1. B3N3H12 [Pbcm]: r2SCAN+rVV10 average net Bader charge per N atom -1.58 e, average net Bader charge per H atom -0.12 e, average net Bader charge per B atom 2.06 e